Q: What does GAM give for Sc₆GaZn in Amm2?
A: The DOS within ~0.4 eV of EF is 1.343 states/eV per atom.

Task: estimate the WC result for a (100)-oriented surface of Zr₂AuAl₂ in P4/mbm (film thickness 13.1 Å) (remark: doubtful: it includes the strain energy of another functional's geometry).
Answer: surface energy γ 2.06 J/m^2

Q: What does PBEsol give for MgTi₂C in P6₃/mmc?
A: The C33 is 187.4 GPa, the C44 is 8.33 GPa and the VRH Poisson's ratio is 0.342.

Task: estimate the MACE-MPA-0 (machine-learned potential) result for the (010) surface of Nb10C7 in C2/m (15.5 Å film).
Answer: surface energy γ 2.19 J/m^2